V3RhN [Pm-3m] / r2SCAN meta-GGA / free-carrier plasma frequency 3.83 eV / rms electron group velocity at EF 3.16 ×10⁵ m/s / ρ·λ 11.3 ×10⁻¹⁶ Ω m²
Y₃BSe₆ [Cmc2₁] / r2SCAN+rVV10 / a-axis electron effective mass 0.37 m_e / electron mass parallel to the b-axis 1.6 m_e / me* along c 2.1 m_e
double perovskite Ba₂ScOsO₆ / r2SCAN meta-GGA / average spin moment per Os atom including induced moments 2.82 μ_B
C₁₄H₆Ag₂N₂O₁₀U [P1̄] / r2SCAN+rVV10 shifted to the HSE06 gap / refractive index at 589 nm for light polarized at 26° to b 1.69 / n (λ = 589 nm, E at 32° to c) 1.94 / n(589 nm) at 50° from the a axis 2.02
LaPt₂Au₃ intermetallic [P6/mmm] / r2SCAN meta-GGA / E_f -0.6 eV per atom
cesium neodymium molybdenum oxide Cs₃NdMo₃O₁₂ [Pnma] / r2SCAN meta-GGA / effective hole mass parallel to b 7.1 m_e / hole effective mass along [100] 25 m_e
holmium ruthenium germanide HoRuGe [Pnma] / r2SCAN meta-GGA / second-order elastic constant C11 208 GPa / second-order elastic constant C12 88.6 GPa / second-order elastic constant C13 90.1 GPa / second-order elastic constant C22 208 GPa / second-order elastic constant C23 132 GPa / second-order elastic constant C33 193 GPa
ScZrPd₃ intermetallic [C2/m] / r2SCAN meta-GGA / magnitude of CQ(Zr) 13.7 MHz / frequency of the uppermost Zr NQR line 4.09 MHz